First-principles data

When the neutral selenium vacancy (VSe) (3-fold site) in a sheet of ScSe2 (36-atom cell) is calculated with hybrid DFT (HSE06), the CBM depth below vacuum is 4.00 eV.